DFT results

crystal; case; theory; remark; ΔEFS of an interstitial solute, bulk NiSi site to NiSi fracture surface (negative if bound) [eV]
interstitial N at the coincidence interface of Pnma NiSi(010) with Ta-terminated WC-type TaN(0001); A = 1.42 nm² per solute, coincidence lattice of 5:19 surface meshes, azimuthal rotation 7.4°, TaN strained by 3.5% and -3%; r2SCAN; "not checked against measurements; an idealized interface, with no sites tried inside the TaN; the host has moments that may be an artifact; the conductor would break within itself first"; -2.21